Simulation summary

orthorhombic Hf₂TaTiO₈ (space group C222) / PBEsol / cell volume per atom: 13.1 Å^3/atom
monoclinic Lu₄Co₂Sn₅ (space group C2/m) / r2SCAN / cell volume per atom: 22.1 Å^3/atom
rhombohedral Cs₃Rb₂CuBi₂ (space group R3̄m) / HSE06 / cell volume per atom: 44.9 Å^3/atom
cubic ScHfIrCu (space group F4̄3m) / PBEsol / cell volume per atom: 16.6 Å^3/atom
monoclinic aluminum orthovanadate (space group C2/m) / PBEsol / cell volume per atom: 10.6 Å^3/atom
monoclinic Ga₂Al₃PSb₂As₂ (space group C2) / MACE-MPA-0 (machine-learned potential) / cell volume per atom: 25.2 Å^3/atom
VMo (space group Fd-3m) / r2SCAN / cell volume per atom: 14.4 Å^3/atom
orthorhombic Ta₃MoW₄B₄ (space group Amm2) / PET-OMat-S (machine-learned potential) / cell volume per atom: 12.9 Å^3/atom
Au2Ag7 (space group P-31m) / MS-B86bl / cell volume per atom: 17.1 Å^3/atom
Sr2Ca3Bi2O2 (space group P-4m2) / SevenNet-0 (machine-learned potential) / cell volume per atom: 26.9 Å^3/atom
AlCu3 (space group Pmmn) / PET-MAD-S 1.6 (machine-learned potential) / cell volume per atom: 12.0 Å^3/atom
orthorhombic NiTi₂O₅ (space group Cmcm) / PBEsol / cell volume per atom: 11.1 Å^3/atom
Ba3Zr2PbO9 (space group P-3m1) / PBEsol / cell volume per atom: 14.9 Å^3/atom
monoclinic HfTi₃N₄Se₂ (space group Cm) / PBEsol / cell volume per atom: 13.1 Å^3/atom
Pb4SnSe4Te (space group Cm) / PBEsol (remark: doubtful: it relaxed to a cell whose proportions differ from the given one's by over 8%) / cell volume per atom: 28.9 Å^3/atom
monoclinic La₂IrRh₂Hg (space group C2/m) / r2SCAN / cell volume per atom: 20.1 Å^3/atom